Calculated properties

We ran r2SCAN+rVV10 on monoclinic Nd₂BC (C2/m, No. 12) and found that its elastic stiffness constant C44 is 36.2 GPa, its elastic stiffness constant C55 is 22.3 GPa, its elastic stiffness constant C66 is 9.2 GPa, its elastic stiffness constant C15 is -4.1 GPa, its elastic stiffness constant C25 is -0.8 GPa and its elastic stiffness constant C35 is 8.6 GPa. We ran r²SCAN on monoclinic Tm₂O₃ and found that its elastic stiffness constant C44 is 46.5 GPa, its elastic stiffness constant C55 is 88.2 GPa, its elastic stiffness constant C66 is 111 GPa, its elastic stiffness constant C15 is 18.4 GPa, its elastic stiffness constant C25 is 19.4 GPa and its elastic stiffness constant C35 is -6.7 GPa. We ran r²SCAN on monoclinic RhIrZn₂ (Cm, No. 8) and found that its elastic stiffness constant C46 is 6.2 GPa. We ran r2SCAN+rVV10 on Ca6AsP2I3 (C2/m) and found that its elastic stiffness constant C11 is 78.7 GPa, its elastic stiffness constant C12 is 21.2 GPa, its elastic stiffness constant C13 is 20.0 GPa, its elastic stiffness constant C22 is 78.8 GPa, its elastic stiffness constant C23 is 20.1 GPa and its elastic stiffness constant C33 is 58.9 GPa. When triclinic C₂₂H₄₆N₆S₂ (P1̄, No. 2) is calculated with r2SCAN+rVV10, the elastic stiffness constant C45 is 0.6 GPa, the elastic stiffness constant C46 is 1.1 GPa and the elastic stiffness constant C56 is -1.9 GPa. When triclinic RhGeF₆ (P1̄, No. 2) is calculated with r²SCAN, the elastic stiffness constant C45 is 1.9 GPa, the elastic stiffness constant C46 is 13.6 GPa and the elastic stiffness constant C56 is 25.4 GPa. We ran r2SCAN+rVV10 on tetragonal AgIn₃P₂Se₂ (P4̄m2, No. 115) and found that its elastic stiffness constant C11 is 99.1 GPa, its elastic stiffness constant C12 is 32.8 GPa, its elastic stiffness constant C13 is 51.8 GPa, its elastic stiffness constant C33 is 81.5 GPa, its elastic stiffness constant C44 is 22.2 GPa and its elastic stiffness constant C66 is 13.1 GPa. When monoclinic Ca₅Si₄ (C2/m, No. 12) is calculated with r²SCAN, the elastic stiffness constant C11 is 69.7 GPa, the elastic stiffness constant C12 is 36.1 GPa, the elastic stiffness constant C13 is 31.8 GPa, the elastic stiffness constant C22 is 103 GPa, the elastic stiffness constant C23 is 25.1 GPa and the elastic stiffness constant C33 is 90.5 GPa. We ran r²SCAN on monoclinic Ca₂Ir₂GaSn₃ (Cm, No. 8) and found that its elastic stiffness constant C11 is 109 GPa, its elastic stiffness constant C12 is 50.6 GPa, its elastic stiffness constant C13 is 45.9 GPa, its elastic stiffness constant C22 is 159 GPa, its elastic stiffness constant C23 is 88.6 GPa and its elastic stiffness constant C33 is 119 GPa. When monoclinic Ag₃(O₂)F₂ (C2/m, No. 12) is calculated with r²SCAN, the elastic stiffness constant C46 is -0.6 GPa. When monoclinic Pb₂VO₂(SeO₃)₂Cl (P2₁, No. 4) is calculated with r²SCAN, the elastic stiffness constant C44 is 25.8 GPa, the elastic stiffness constant C55 is 22.3 GPa, the elastic stiffness constant C66 is 29.3 GPa, the elastic stiffness constant C15 is 7.4 GPa, the elastic stiffness constant C25 is 3.5 GPa and the elastic stiffness constant C35 is 8.1 GPa. We ran r²SCAN on Y5Ru4Zn (P4/mmm) and found that its elastic stiffness constant C11 is 185 GPa, its elastic stiffness constant C12 is 62.2 GPa, its elastic stiffness constant C13 is 64.1 GPa, its elastic stiffness constant C33 is 148 GPa, its elastic stiffness constant C44 is 37.2 GPa and its elastic stiffness constant C66 is 37.2 GPa. We ran r²SCAN on tetragonal SrZn₃In (I4mm, No. 107) and found that its elastic stiffness constant C11 is 96.4 GPa, its elastic stiffness constant C12 is 17.0 GPa, its elastic stiffness constant C13 is 43.8 GPa, its elastic stiffness constant C33 is 73.1 GPa, its elastic stiffness constant C44 is 18.6 GPa and its elastic stiffness constant C66 is 20.6 GPa. When monoclinic Mg₂Pd₂Zn₃ (C2/m, No. 12) is calculated with r²SCAN, the elastic stiffness constant C11 is 75.7 GPa, the elastic stiffness constant C12 is 68.0 GPa, the elastic stiffness constant C13 is 68.5 GPa, the elastic stiffness constant C22 is 138 GPa, the elastic stiffness constant C23 is 91.4 GPa and the elastic stiffness constant C33 is 125 GPa. We ran r²SCAN on HfZrRhCu (Amm2) and found that its elastic stiffness constant C11 is 223 GPa, its elastic stiffness constant C12 is 154 GPa, its elastic stiffness constant C13 is 124 GPa, its elastic stiffness constant C22 is 146 GPa, its elastic stiffness constant C23 is 115 GPa and its elastic stiffness constant C33 is 239 GPa. We ran r²SCAN on monoclinic Sc₂PdZn₆ (C2/m, No. 12) and found that its elastic stiffness constant C46 is 22.3 GPa. When Na3SbO4 (P2/c) is calculated with r²SCAN, the elastic stiffness constant C11 is 139 GPa, the elastic stiffness constant C12 is 30.8 GPa, the elastic stiffness constant C13 is 41.4 GPa, the elastic stiffness constant C22 is 153 GPa, the elastic stiffness constant C23 is 46.8 GPa and the elastic stiffness constant C33 is 179 GPa. When orthorhombic ZnP₂ (Pna2₁, No. 33) is calculated with r²SCAN, the elastic stiffness constant C44 is 66.6 GPa, the elastic stiffness constant C55 is 49.2 GPa and the elastic stiffness constant C66 is 48.9 GPa. We ran r²SCAN on monoclinic CsNa₂Be₆(BO₃)₅ (C2, No. 5) and found that its elastic stiffness constant C44 is 68.2 GPa, its elastic stiffness constant C55 is 60.7 GPa, its elastic stiffness constant C66 is 18.3 GPa, its elastic stiffness constant C15 is -12.3 GPa, its elastic stiffness constant C25 is 8.9 GPa and its elastic stiffness constant C35 is 38.4 GPa. When tetragonal Cr₃Fe₂N (P4₁2₁2, No. 92) is calculated with r²SCAN, the elastic stiffness constant C11 is 239 GPa, the elastic stiffness constant C12 is 55.7 GPa, the elastic stiffness constant C13 is 91.8 GPa, the elastic stiffness constant C33 is 217 GPa, the elastic stiffness constant C44 is 123 GPa and the elastic stiffness constant C66 is 105 GPa. When monoclinic BaMnSiSe₄ (P2₁/m, No. 11) is calculated with r2SCAN+rVV10, the elastic stiffness constant C11 is 61.6 GPa, the elastic stiffness constant C12 is 17.2 GPa, the elastic stiffness constant C13 is 30.0 GPa, the elastic stiffness constant C22 is 68.3 GPa, the elastic stiffness constant C23 is 11.8 GPa and the elastic stiffness constant C33 is 76.8 GPa. When monoclinic Ca₂CoIrO₆ (P2₁/c, No. 14) is calculated with r2SCAN+U, the elastic stiffness constant C11 is 222 GPa, the elastic stiffness constant C12 is 115 GPa, the elastic stiffness constant C13 is 105 GPa, the elastic stiffness constant C22 is 234 GPa, the elastic stiffness constant C23 is 115 GPa and the elastic stiffness constant C33 is 237 GPa. When trigonal Pd₂InSe₃ (P3̄m1, No. 164) is calculated with r²SCAN, the elastic stiffness constant C11 is 96.9 GPa, the elastic stiffness constant C12 is 43.6 GPa, the elastic stiffness constant C13 is 41.7 GPa, the elastic stiffness constant C33 is 68.7 GPa, the elastic stiffness constant C44 is 30.1 GPa and the elastic stiffness constant C14 is 15.4 GPa. When hexagonal Tb₃WO₆(BO₃) (P6₃, No. 173) is calculated with r²SCAN, the elastic stiffness constant C11 is 234 GPa, the elastic stiffness constant C12 is 95.1 GPa, the elastic stiffness constant C13 is 89.6 GPa, the elastic stiffness constant C33 is 249 GPa and the elastic stiffness constant C44 is 60.3 GPa.